{"formula": "hexagonal ordered W₀.₇₅Mo₀.₂₅S₁.₅Se₀.₅", "sg": "P-6m2", "case": "neutral interstitial S, calculated in a cell of 36 atoms", "xc": "r²SCAN+rVV10", "displacement d_max of the most displaced host atom [Å]": 1.797}
{"formula": "tetragonal LaSc₃Zn₄", "sg": "P4/mmm", "case": "neutral Sc vacancy (site 2 of 3), calculated in a cell of 32 atoms", "xc": "r²SCAN", "displacement d_max of the most displaced host atom [Å]": 0.248}
{"formula": "orthorhombic Se₃TaTeW", "sg": "Imm2", "case": "neutral Cu at an interstitial site, calculated in a cell of 24 atoms", "xc": "r²SCAN+rVV10", "displacement d_max of the most displaced host atom [Å]": 0.178}
{"formula": "tetragonal Au₂BaO₂", "sg": "I4₁/amd", "case": "neutral interstitial Ba, calculated in a cell of 30 atoms", "xc": "HSE06", "displacement d_max of the most displaced host atom [Å]": 1.350}
{"formula": "HgTl2SnI4", "sg": "C2/m", "case": "neutral He interstitial, 24-atom cell", "xc": "r²SCAN", "displacement d_max of the most displaced host atom [Å]": 0.879}
{"formula": "rhombohedral Al₄CoIrNi₂", "sg": "R-3m", "case": "neutral Ni-on-Ir antisite defect, calculated in a cell of 32 atoms", "xc": "r²SCAN", "displacement d_max of the most displaced host atom [Å]": 0.055}
{"formula": "monoclinic FeLiO₈W₂", "sg": "C2/c", "case": "neutral O vacancy (site 3 of 4), calculated in a cell of 48 atoms", "xc": "r²SCAN", "remark": "not the ground state", "displacement d_max of the most displaced host atom [Å]": 0.506}
{"formula": "KNaAl2Si2", "sg": "P4mm", "case": "neutral Na vacancy, 48-atom cell", "xc": "r²SCAN", "displacement d_max of the most displaced host atom [Å]": 0.114}
{"formula": "cubic LuO₆Ra₂Sb", "sg": "Fm-3m", "case": "neutral interstitial Lu, calculated in a cell of 30 atoms", "xc": "PBEsol", "displacement d_max of the most displaced host atom [Å]": 0.595}
{"formula": "InYAl2N4", "sg": "P3m1", "case": "neutral In interstitial, under +3% of biaxial strain in the (0001) plane (on the ordered crystal's own axes), 32-atom cell", "xc": "PBEsol", "displacement d_max of the most displaced host atom [Å]": 2.210}
{"formula": "hexagonal IrLa₃Pd₂Sn₃", "sg": "P-62m", "case": "neutral interstitial La, calculated in a cell of 27 atoms", "xc": "r²SCAN", "displacement d_max of the most displaced host atom [Å]": 1.454}
{"formula": "orthorhombic Cd₆SSe₂Te₃", "sg": "Pmm2", "case": "neutral interstitial S, calculated in a cell of 24 atoms", "xc": "HSE06", "displacement d_max of the most displaced host atom [Å]": 1.102}
{"formula": "NiAuTe4", "sg": "P2/m", "case": "neutral Te vacancy (4-fold site), 24-atom cell", "xc": "r²SCAN", "displacement d_max of the most displaced host atom [Å]": 0.372}
{"formula": "BaTeSe2", "sg": "C2/c", "case": "neutral Te-on-Se antisite, 32-atom cell", "xc": "PBEsol", "displacement d_max of the most displaced host atom [Å]": 0.151}
{"formula": "trigonal Pd₁₃Tl₉", "sg": "P-3m1", "case": "neutral interstitial Pd, calculated in a cell of 44 atoms", "xc": "r²SCAN", "displacement d_max of the most displaced host atom [Å]": 0.388}
{"formula": "monoclinic Ge₃SSeTe", "sg": "Cm", "case": "neutral interstitial Ge, calculated in a cell of 24 atoms", "xc": "PBEsol", "displacement d_max of the most displaced host atom [Å]": 0.505}